* NdGaO3(100) deposited on SiC(110) (F-43m): r2SCAN+rVV10 with HSE06 band edges (remark: 4f levels left out) valence offset (film less substrate) -2.49 eV, conduction offset (film less substrate) 0.96 eV
* largely disordered BaTi/amorphous Al2O3 gate stack, with 2 O/nm² at the interface: r2SCAN (remark: a learned potential made the glass) work function of the parted electrode 2.491 eV, unrelaxed work of separation 3.187 J/m²